Computed values

Task: estimate the DFT-r2SCAN result for Be on B's site next to a vacancy of B in BN (space group F-43m) (in its lowest form at each charge) (remark: the spin is unsure; not checked against measurements).
Answer: relaxation volume (charge 0) 4.4 Å³, slope of the formation energy with tensile biaxial strain in the (001) plane (charge 0, minimum over orientations) -186 meV/%, slope of the formation energy with tensile biaxial strain in the (001) plane (charge 0, maximum over orientations) -137 meV/%, slope of the formation energy with tensile strain under uniaxial stress along [110] (charge 0, minimum over orientations) -110 meV/% and slope of the formation energy with tensile strain under uniaxial stress along [110] (charge 0, maximum over orientations) -28 meV/%

Task: estimate the r²SCAN-D4//ωB97X-D3(BJ) result for the gas-phase ligand exchange Ti(CH3)Cl3 + Al(N(CH3)2)3 → Ti(N(CH3)2)Cl3 + Al(N(CH3)2)2(CH3) (remark: not checked against measurements).
Answer: reaction enthalpy at 298 K -51.9 kJ/mol

Q: What does DFT-HSE06 give for the F_O defect in a-Ga-Zn-O (Ga/Zn = 2/1) (mean over 6 substitution sites with 3 Ga nearest neighbours of the replaced O) (remark: a learned potential made the glass; not checked against measurements)?
A: The Fermi level, counted upwards from the conduction band minimum, at which the ion takes two electrons and parts into a neutral O vacancy and a distant ion (charge +1) is 0.15 eV.

Task: estimate the rev-vdW-DF2 result for adsorbed Al(Me-amd)(C2H5) on RuAl(110) with Al/Ru termination (Me-amd: N,N'-dimethylacetamidinate).
Answer: shortest bond from adsorbate Al to surface Ru 2.51 Å, shortest bond from adsorbate Al to surface Al 2.95 Å, shortest bond from adsorbate N to surface Ru 2.30 Å, longest Al-C bond length within the adsorbate 2.43 Å, longest C-C bond length within the adsorbate 1.53 Å and longest Al-N bond length within the adsorbate 2.03 Å

Q: What does DD-PBE0 on HSE06 geometries give for the (Fe(Ga)–F(i)) defect complex in wurtzite GaN (space group P6_3mc) (charge -1, spin 5/2, about Cs symmetry, nucleus: Ga with 4 N at 1.94 to 1.96 Å, 3.2 Å from the atom with the most spin, mean of 3 alike) (remark: the isotropic part lacks core polarization)?
A: The isotropic ⁶⁹Ga hyperfine coupling a is 7.42 MHz and the axial ⁶⁹Ga hyperfine coupling b (A∥ = a + 2b) is 0.95 MHz.

Task: estimate the r²SCAN+rVV10 result for Re_3/(2×1)-O/Mo(110) (θ_O = 0.5 ML, O at 3-fold hollow sites) (lowest energy found, reactions with the surface allowed) (remark: this method missed its lab check; it reacts with the surface, and a lower structure may well be missing).
Answer: binding energy per atom against isolated adatoms (positive if bound) 1.45 eV, energy per atom relative to the bulk metal 1.75 eV and binding energy per atom against free atoms (positive if bound) 6.21 eV

Task: estimate the LAK with a full core hole on r²SCAN geometries result for an O atom (neighbours Ga at 1.86 Å (which has 5 O), In at 2.09 Å (5 O), In at 2.10 Å (5 O)) in amorphous In-Ga oxide (In:Ga = 1:2) (defect-free, quenched sample 3, 1 eV broadening, energy scale calibrated to ZnO's measured peak) (remark: such values missed their lab check; a learned potential made the glass).
Answer: onset of the O K-edge absorption (where the cross-section reaches 0.25 Mb) 531.74 eV, centroid of the O K-edge absorption (over 528 to 548 eV) 538.64 eV, peak energy of the O K-edge absorption (1st of 5 peaks) 533.2 eV, peak energy of the O K-edge absorption (2nd of 5 peaks) 535.2 eV, peak energy of the O K-edge absorption (3rd of 5 peaks) 538.1 eV and peak energy of the O K-edge absorption (4th of 5 peaks) 543.4 eV

Task: estimate the DFT-r2SCAN result for an added Ag atom in a-La2O3 (net charge 0, mean of per-cell minimum-energy sites) (remark: not checked against measurements; a learned potential made the glass; the glass settled further in some cells).
Answer: solution energy (against bulk Ag) 1.74 eV and solution energy (against a free Ag atom) -1.13 eV

Q: What does r²SCAN ΔSCF give for the nearest metal to an H on metal at an O vacancy holding two H (charge 0) in a-Ga2O3 (remark: not checked against measurements; a learned potential made the glass)?
A: The core-level Ga 2p binding-energy shift (relative to its element's mean in the defect-free film, mean over 16 sites where that is Ga) is -0.07 eV, the core-level Ga 2p binding-energy shift (relative to its element's mean in the defect-free film, lowest of 16 sites where that is Ga) is -0.80 eV, the core-level Ga 2p binding-energy shift (relative to its element's mean in the defect-free film, highest of 16 sites where that is Ga) is 0.60 eV, the scatter (1σ) of the core-level Ga 2p binding-energy shift (over 16 sites where that is Ga) is 0.37 eV, the core-level Ga 2p binding-energy shift (relative to its element's mean in the defect-free film, mean over the 7 sites where it's bonded to 3 O and 1 H) is -0.12 eV and the core-level Ga 2p binding-energy shift (relative to its element's mean in the defect-free film, mean over the 7 sites where it's bonded to 4 O and 1 H) is -0.02 eV.

Task: estimate the DFT-r2SCAN result for an O-vacancy center plus extra Cl in the near-interface region of the Si4O5N2/Si(001) structure (within non-crystalline Si4O5N2, 0.3 Å from interface no. 1) (remark: one site in one model; its depth differs with its charge; not checked against measurements).
Answer: binding energy (positive if bound) relative to a free Cl atom (charge 0 before and after) 2.11 eV and binding energy (positive if bound) relative to a free Cl atom (Fermi level at mid-gap of Si) 2.11 eV

Task: estimate the DFT-r2SCAN result for scandium diffusion by exchange with a vacancy in W (space group Im-3m) (replacing tungsten, with a tungsten-site vacancy as its partner).
Answer: Bader charge of Sc (in the lowest state) 1.44 e, magnetic moment of Sc (in the lowest state) 0 μB, relaxation volume (in the lowest state) -1.9 Å³ and shortest Sc-W distance (in the lowest state) 2.76 Å

Q: What does r²SCAN on r²SCAN+rVV10 geometries give for a surface O atom (bonded to 3 Zn, and to Ge of the adsorbate; level with the adsorbate-free surface's top heavy atom) beside reacted GeH4 (split into GeH3 (on O) and H (on Zn)) on clean (10-10) surface of wurtzite ZnO (adsorption density 0.75 nm⁻²) (remark: other products may be lower)?
A: The Bader charge of O (ground state) is -1.28 e and the Bader charge of O (with the core hole, counting its charge) is -0.81 e.

Task: estimate the DFT-r2SCAN result for a Ga atom (with a share of the trapped electrons; neighbours O at 1.92, 1.93 and 1.94 Å; nearest metal Zn at 2.56 Å; 1.55 Å from the defect) at an O vacancy (charge 0; the missing O was bonded to 2 Ga and 2 Zn; nearest metals Zn at 1.5 Å, Ga at 1.5 Å, Zn at 2.3 Å, Ga at 2.3 Å and Ga at 3.5 Å) in amorphous In-Ga-Zn-O (In:Ga:Zn = 1:3:2) (remark: a learned potential made the glass).
Answer: gain of s electrons in the atom's sphere (relative to the same atom without the defect) 0.10

Task: estimate the rev-vdW-DF2 result for the band of the Ge-O stretch of O bonded to Ge and Mo (one mode per cell) at the reacting site before the step MoO2Cl* → MoO2* + Cl* (earlier: MoO2Cl2 dissociates at its bond to Cl) on p(2×2) buckled-dimer reconstruction of clean Ge(100) (computational cell 1.3 nm² in area).
Answer: mean length of the stretching bonds 1.927 Å

Task: estimate the r²SCAN ΔSCF on HSE06 geometries result for an N atom (bonded to 1 Si at 1.78 Å and 3 Ga at 1.89 to 1.99 Å; 1.9 Å from the defect's centre; 0.9 Å into the GaN from the interface) at a Ga dangling bond (backed by three N) (charge +1; 1.0 Å into the GaN from the interface) in a stack of SiO2 on GaN(1-100) (remark: atoms' shifts narrowly missed their lab check; one small model of the interface).
Answer: core-level N 1s binding-energy shift (relative to the mean line inside the GaN without the defect) 1.07 eV

Q: What does r²SCAN on r²SCAN+rVV10 geometries give for a surface O atom (bonded to H and 2 Zr; donating an H bond to O; level with the adsorbate-free surface's top heavy atom) beside reacted tBuOH (split into C4H9O (on Zr) and H (on O)) on bare monoclinic ZrO2(-111) (coverage 0.75 per nm²) (remark: other products may be lower)?
A: The Bader charge of O (ground state) is -1.38 e and the Bader charge of O (with the core hole, counting its charge) is -0.84 e.

Q: What does PBE0-D3(BJ)/SMD//B3LYP-D4 give for the aqueous cleavage of the Si-O bond of Si(OH)2-O in the ring Si(OH)2O(SiH2O)3 (a cluster model of SiO2) by HF with HCl (3 further explicit waters, etchant at 1 mol/L, its parts already together, associative path) (remark: this method missed its lab check)?
A: The Gibbs energy barrier at 25 °C (largest rise from the reactants or any minimum reached first) is 60.0 kJ/mol and the log10 of the Eyring rate per bond in s⁻¹ (25 °C, 1 mol/L of preassociated etchant) is 2.3.

Q: What does DD-RSH-CAM give for a Cd(Ge) center in orthorhombic GeSe (remark: a charge may not be stable; unreliable, as a larger cell changes the relaxation energy greatly)?
A: The relaxation energy (hole capture at charge -1) is 0.23 eV and the mean phonon energy (hole capture at charge -1) is 18 meV.

Task: estimate the PBEsol ΔSCF on r²SCAN+rVV10 geometries result for a surface Ir atom (bonded to H and 9 Ir, and to Al of the adsorbate; 0.1 Å above the adsorbate-free surface's top heavy atom) beside the adsorbed product of the step AlHMe2 → AlMe2* + H* on bare Ir(111) (coverage 0.98 per nm²) (remark: its lab check passed, but had no case like this; the product may have lower forms).
Answer: core-level Ir 4f7/2 binding energy (from the Fermi level, calibrated to one measured line) 60.35 eV and core-level Ir 4f7/2 binding-energy shift (relative to the substrate's own line) -0.46 eV

Task: estimate the ωB97M-V/C-PCM//B3LYP-D4 result for the aqueous cleavage of the Si-B bond of SiH2(OH)-BH3⁻ (a cluster model of boron-doped silicon) by acid hydrolysis with H3O⁺ (1 M etchant, +3 explicit H2O, direct reaction, no adduct formed) (remark: this method missed its lab check; probably too high, as the hydronium must stay beside the bond).
Answer: Gibbs energy barrier at 25 °C (largest rise from the reactants or any minimum reached first) 53.4 kJ/mol and log10 of the Eyring rate per bond in s⁻¹ (25 °C, 1 mol/L of etchant) 3.4

Task: estimate the PBE0-D3(BJ) on r²SCAN+rVV10 geometries result for the reaction S-S + CH3OH → S-OCH3 + H-S of one molecule with one S-S bond in GeS2 (amorphous) (representative 2.05 Å S–S bond, attacked S with 1 S + 1 Ge neighbours, leaving S with 1 S + 1 Ge at 93° to the bond) (remark: a learned potential made the glass; the highest of 2 saddles).
Answer: calculated gap of the cell at Γ (at the transition state) 2.21 eV

Q: What does optB86b-vdW on r²SCAN geometries give for V solute in IrO2 (space group P4_2/mnm) (chemical-potential range limited by precipitation of the pure elements or by vacancies forming spontaneously, without other compounds as competing phases) (remark: not checked against measurements)?
A: The equilibrium activation energy of diffusion as an interstitial, from its most stable site (Ir-rich) is 4.71 eV and the equilibrium activation energy of diffusion as an interstitial, from its most stable site (O-rich) is 7.55 eV.

Q: What does DD-PBE0 on HSE06 geometries give for an Ir(i) center in beta-Si3N4 (defect charge -2, electron spin 1/2, local symmetry ~C3h) (remark: this charge is never the stable one)?
A: The net spin on all the Ir atoms is 0.36 electrons, the net spin on all the N atoms is 0.48 electrons and the net spin on all the Si atoms is 0.16 electrons.

Task: estimate the DFT-r2SCAN result for the (Hf(In)–W(In)) defect complex in InGaZnO4 (space group P2/m) (cation-ordered, two In sites, one 6-fold O-coordinated at a mean 2.19 Å, the other 6-fold O-coordinated at a mean 2.19 Å, total moment 1 μB (charge +3) and 2 μB (charge +2), metastable at charge +2) (remark: the pair isn't bound at some charges; this method missed its lab check).
Answer: transition level above valence band (+3/+2) 1.66 eV and transition level below conduction band (+3/+2) 0.14 eV

Q: What does TASK give for a dangling bond of Si3≡C• type near the SiO2 interface with both polar faces of 4H-SiC (model 4) (interface 2 (SiO2 on the carbon face, (000-1), of 4H-SiC), 0.9 Å into the 4H-SiC) (remark: one site in one model; the same calculation in HSE06 failed its lab check)?
A: The transition level above valence band of 4H-SiC (0/-1) is 1.38 eV.

Task: estimate the r²SCAN ΔSCF result for an O atom (neighbours Zn at 1.90 Å (which has 4 O), Zn at 1.95 Å (4 O), In at 2.06 Å (5 O); 2.81 Å from the defect) at an O vacancy holding two H (charge 0; as two H on metals; the missing O was bonded to 4 Zn; nearest metals Zn at 1.9 Å, Zn at 1.9 Å, Zn at 2.3 Å, Zn at 2.4 Å and Zn at 3.1 Å) in a-In-Zn-O (cation ratio In:Zn = 1:5) (remark: not checked against measurements; a learned potential made the glass).
Answer: core-level O 1s binding-energy shift (relative to its element's mean in the defect-free film) -0.67 eV

Q: What does rev-vdW-DF2 give for P substituting for one Si atom at a depth of 3.4 Å in Si/Ti-terminated TiSi(210) (a > c > b)?
A: The height of P above the clean surface's top atoms is -3.35 Å, the displacement of P from the lattice site is 0.00 Å, the distance from P to the nearest Si is 2.42 Å, the distance from P to the nearest Ti is 2.45 Å, the Bader charge of P is -1.64 e and the largest displacement of a host atom is 0.06 Å.

Q: What does HSE06 ΔSCF on r²SCAN+rVV10 geometries give for an N atom (bonded to 2 C and Ta, and to Ga of the surface) of intact adsorbed Ta(NMe2)5 on clean GaAs(110) (adsorption density 0.74 nm⁻²) (remark: not checked against measurements)?
A: The core-level N 1s binding-energy shift (relative to N bonded to 2 C and Ta in gaseous Ta(NMe2)5, a mean over 5 such atoms) is 0.25 eV.

Task: estimate the HSE06 ΔSCF on r²SCAN+rVV10 geometries result for a surface Si atom (bonded to 3 O, and to N of the adsorbate; 1.5 Å below the adsorbate-free surface's top heavy atom) beside reacted atomic N (turned into CH3N (with CH3 from the slab, on Si)) on amorphous SiO2 bearing 4.1 silicon-bound CH3 groups per square nanometer (adsorption density 0.69 nm⁻²) (remark: its lab check passed, but had no case like this; one small patch, and a learned potential made the glass; other products may be lower).
Answer: core-level Si 2p3/2 binding energy (from the vacuum level of the adsorbate-free surface, calibrated to one measured line) 107.73 eV and core-level Si 2p3/2 binding-energy shift (relative to the substrate's own line) -0.37 eV

Task: estimate the r²SCAN+rVV10//rev-vdW-DF2 result for BH3(ads) on Ru(10-15) with an initial acetylacetonate coverage of 1.8 per nm² (1.69 nm² cell, acac: acetylacetonate) (remark: the same calculation in rev-vdW-DF2 missed its lab check on clean surfaces).
Answer: adsorption energy (negative if bound) -3.21 eV

Q: What does B2GP-PLYP-D3(BJ)//ωB97X-D3(BJ) give for the gas-phase dissociative electron attachment e⁻ + Y(iPr-fmd)3 → Y(iPr-fmd)2 + iPr-fmd⁻ (iPr-fmd: N,N'-diisopropylformamidinato) (remark: not checked against measurements)?
A: The thermochemical threshold energy at 0 K is 3.47 eV.

Task: estimate the LAK on r²SCAN geometries result for an O atom (bonded to 3 In and 1 Zn; 2.84 Å from the defect) at interstitial H (charge +1; as a hydroxyl; nearest metals In at 2.6 Å, In at 2.7 Å, In at 2.8 Å, In at 2.9 Å and In at 3.0 Å) in a-In-Zn-O (cation ratio In:Zn = 2:1) (remark: such values missed their lab check; a learned potential made the glass; the sign means little, as η is near 1).
Answer: quadrupole coupling C_Q of ¹⁷O -2.95 MHz